DFT (PBEsol) gives YPd₂Al₃ (space group P6/mmm) a ρ(300 K) of 16 μΩ·cm. DFT (PBEsol) predicts that ScZr₃Ga₂ (space group P4̄m2) has a ρ(300 K) of 61 μΩ·cm. DFT (PBEsol) predicts that Hf₂Ti₂CN (space group Cmmm) has a ρ(300 K) of 26 μΩ·cm. DFT (PBEsol) predicts that Zr₃Ga (space group Pm3̄n) has a ρ(300 K) of 54 μΩ·cm. DFT (PBEsol) gives AuAg (space group P4/nmm) a ρ(300 K) of 2 μΩ·cm. DFT (PBEsol) gives Zr₃N₂ (space group R3̄c) a ρ(300 K) of 35 μΩ·cm. r2SCAN meta-GGA predicts that BaRu₂GeAs (space group I4mm) has a ρ(300 K) of 26 μΩ·cm. r2SCAN meta-GGA predicts that HfNi₄Ga (space group Cmmm) has a ρ(300 K) of 15 μΩ·cm.